Simulation summary

ωB97X-D3(BJ) gives gaseous MnS2 (name: manganese disulfide) a center-to-ligand Mn-S separation of 2.201 Å and an angle subtended at Mn by two S atoms of 180 degrees.